First-principles data

AlSrBr6 in Fm-3m, #225 by HSE (remark: doubtful: it includes the strain energy of another functional's geometry) => formation energy -1.3 eV/atom
Cd7MgO8 in Cm, #8 by LDA (remark: doubtful: it includes the strain energy of another functional's geometry) => formation energy -1.3 eV/atom
VLaSrO4 in I4mm, #107 by r²SCAN => formation energy -3.2 eV/atom
Al4In2N5As in P3m1, #156 by PET-OMat-S (machine-learned potential) => formation energy -0.6 eV/atom
C3H5AuClN in P21/m by MACE-MPA-0+D3(BJ) (machine-learned potential) (remark: doubtful: it relaxed to a cell whose proportions differ from the given one's by over 8%) => formation energy -0.2 eV/atom
Al3Rh2Ni in P-3m1, #164 by r²SCAN => formation energy -1.0 eV/atom
CoMn3 in P6_3/mmc, #194 by GGA-PBEsol => formation energy -0.1 eV/atom
Nb3Co2NiSi3 in P3m1 by MS1 (remark: doubtful: it includes the strain energy of another functional's geometry) => formation energy -0.2 eV/atom